Calculated properties

At the DFT (r2SCAN) level, orthorhombic Zr3Pd4Ga4 (No. 71) shows a Zr 4d electron count per atom (filled states) of 2.9, a normalized first moment of the occupied Zr 4d projected density of states about E_F of -2.18 eV, a Pd 4d electron count per atom (filled states) of 9.2, a normalized first moment of the occupied Pd 4d projected density of states about E_F of -3.60 eV, a Ga 4s electron count per atom (filled states) of 1.1 and a normalized first moment of the occupied Ga 4s projected density of states about E_F of -6.67 eV.